Simulation summary

| Formula | Case | Method | Remark | Energy of adsorption, negative when adsorption is favorable [eV] |
|---|---|---|---|---|
| Co(CO)₃(NO) on α-cristobalite SiO₂(101) with 2.4 trimethylsiloxy and 2.4 OH groups per nm² | undissociated, 0.61 molecules/nm² | ωB97M-V//r2SCAN+rVV10 | not checked against measurements; one of several forms of this termination | -0.57 |